Simulation summary

Q: What does r²SCAN give for a Zn atom (bonded to 4 O; 3.99 Å from the defect) at interstitial H (charge +1; as a hydroxyl; nearest metals Zn at 2.6 Å, In at 2.6 Å, In at 2.7 Å, Ga at 3.4 Å and Ga at 3.4 Å) in amorphous InGaZnO4 cooled from the melt at 270 K/ps (remark: such values missed their lab check; a learned potential made the glass)?
A: The ⁶⁷Zn quadrupole coupling C_Q (eQV_zz/h) is 10.4 MHz and the electric-field-gradient (EFG) asymmetry η is 0.45.